transition-state theory on HSE06-D3(BJ)//r2SCAN+rVV10 predicts that the reaction O-[C5H15N2Si]* + HfCl4 → O-HfCl3* + [C5H15N2Si]Cl at a full inhibitor layer of tris(dimethylamino)(methyl)silane (bound by SiMe(NMe2)3 + H* → SiC5H15N2* + C2H7N; 1.4 per nm²) on amorphous SiO2 with 4.1 OH per nm² (1.45 nm² cell, gas at 10 Pa) (remark: not checked against measurements; an unconfirmed saddle; one patch of a glass that a learned potential made; other bonds change too; the slab has a lower form; with estimated vibrations) has a log10[k(250 °C)/s⁻¹] for the adsorbed precursor state reacting of -2.4.